r2SCAN predicts that Mn substituted on the Co site at the CoSi2 (fluorite) Σ5 (310)[001] symmetric tilt boundary (solute coverage 1.12 atoms/nm²) (remark: not checked against measurements; a lower structure may exist) has an E_seg (best site, relative to the matching site in bulk CoSi2, negative if bound) of -1.51 eV.